First-principles data

DFT (PBEsol) predicts that PbV2O6 (lead(II) metavanadate) [P-3] (temperature: 300) has a phonon thermal conductivity κ_ph in the best heat-conducting direction at room temperature (Boltzmann transport, PBEsol functional) of 3.47 W/(m K), a smallest principal value of the PBEsol BTE lattice thermal conductivity tensor at room temperature of 1.98 W/(m K), a PBEsol-BTE phonon thermal conductivity anisotropy factor (maximum/minimum) at room temperature of 1.75, a directionally averaged isotopically pure lattice thermal conductivity κ_lat at room temperature from the Boltzmann transport equation with the PBEsol functional of 2.97 W/(m K), a mean frequency-normalised phonon broadening at room temperature from Boltzmann transport with the PBEsol functional of 4.0 % and a MFP above which phonons contribute half of κ_L at room temperature from the Boltzmann transport equation with PBEsol of 7.3 nm.
DFT (PBEsol) predicts that Th2O3Se [P4/nmm] (temperature: 300) has a phonon thermal conductivity κ_ph in the best heat-conducting direction at room temperature (Boltzmann transport, PBEsol functional) of 10.43 W/(m K), a PBEsol lattice thermal conductivity along the least conductive direction at room temperature of 4.47 W/(m K), a ratio of highest to lowest directional phonon thermal conductivity at room temperature calculated with PBEsol of 2.3, a directionally averaged isotopically pure lattice thermal conductivity κ_lat at room temperature from the Boltzmann transport equation with the PBEsol functional of 8.55 W/(m K), a mean frequency-normalised phonon broadening at room temperature from Boltzmann transport with the PBEsol functional of 1.6 % and a fraction of lattice thermal conductivity due to wave-like tunneling at room temperature from the Boltzmann transport equation with PBEsol of 3 %.
DFT (PBEsol) gives t-zirconium oxide (temperature: 300) a phonon thermal conductivity κ_ph in the best heat-conducting direction at room temperature (Boltzmann transport, PBEsol functional) of 6.12 W/(m K), a PBEsol lattice thermal conductivity along the least conductive direction at room temperature of 4.20 W/(m K), a PBEsol-BTE phonon thermal conductivity anisotropy factor (maximum/minimum) at room temperature of 1.45, a directionally averaged isotopically pure lattice thermal conductivity κ_lat at room temperature from the Boltzmann transport equation with the PBEsol functional of 5.50 W/(m K), a mean frequency-normalised phonon broadening at room temperature from Boltzmann transport with the PBEsol functional of 5.2 % and a MFP above which phonons contribute half of κ_L at room temperature from the Boltzmann transport equation with PBEsol of 3.1 nm.
DFT (PBEsol) predicts that LuZnPO [P4/nmm] (temperature: 300) has a phonon thermal conductivity κ_ph in the best heat-conducting direction at room temperature (Boltzmann transport, PBEsol functional) of 7.32 W/(m K), a PBEsol lattice thermal conductivity along the least conductive direction at room temperature of 2.50 W/(m K), a ratio of highest to lowest directional phonon thermal conductivity at room temperature calculated with PBEsol of 2.9, a directionally averaged isotopically pure lattice thermal conductivity κ_lat at room temperature from the Boltzmann transport equation with the PBEsol functional of 5.76 W/(m K), a mean frequency-normalised phonon broadening at room temperature from Boltzmann transport with the PBEsol functional of 2.2 % and a MFP above which phonons contribute half of κ_L at room temperature from the Boltzmann transport equation with PBEsol of 14.8 nm.
DFT (PBEsol) gives K4P2S6 [C2/m] (temperature: 300) a phonon thermal conductivity κ_ph in the best heat-conducting direction at room temperature (Boltzmann transport, PBEsol functional) of 0.87 W/(m K), a smallest principal value of the PBEsol BTE lattice thermal conductivity tensor at room temperature of 0.65 W/(m K), a PBEsol-BTE phonon thermal conductivity anisotropy factor (maximum/minimum) at room temperature of 1.34, a directionally averaged isotopically pure lattice thermal conductivity κ_lat at room temperature from the Boltzmann transport equation with the PBEsol functional of 0.80 W/(m K), a mean frequency-normalised phonon broadening at room temperature from Boltzmann transport with the PBEsol functional of 4.7 % and a MFP above which phonons contribute half of κ_L at room temperature from the Boltzmann transport equation with PBEsol of 7.2 nm.